Computed values

We ran transition-state theory on rev-vdW-DF2//r2SCAN+rVV10 (no better than guessing on published processes) on the initial uptake of (cyclopentadienyl)tris(dimethylamido)hafnium after the inhibitor iodoethane (100 Pa; a layer with a one-molecule gap in each cell wherever it stays) on bare W(110) as against amorphous SiO₂ with 4.1 × 10¹⁴ OH/cm² (precursor at 10 Pa) (remark: this method missed its lab check on sticking probabilities; first steps on ideal surfaces, not a film's selectivity; one patch of a glass that a learned potential made; the slab has a lower form; this approach missed its lab check on selectivity; uptake on W(110) is rough) and found that its log10[uptake rate on W(110) / uptake rate on SiO₂] at 150 °C is -5.0, its log10[uptake rate on W(110) / uptake rate on SiO₂] at 250 °C is -6.1 and its log10[uptake rate on W(110) / uptake rate on SiO₂] at 350 °C is -6.9.